DFT results

r2SCAN on HSE06 geometries run on ordered Hf0.5Zr0.5O2 (space group Pc, #7), (O_{i} + W_{Hf}) complex, polar orthorhombic phase, Hf and Zr in alternate (001) planes, charge -2, spin 1, about C1 symmetry, nucleus: W with 7 O at 1.98 to 2.28 Å, part of the defect and with the most spin (remark: transition-metal guests' couplings missed their lab check; the orbital term is left out, and may be large; the isotropic part lacks core polarization; in a test radical the isotropic part was over 25% off the all-electron value) finished: ¹⁸³W anisotropic HFCC (A∥ − A_iso)/2 = 8.14 MHz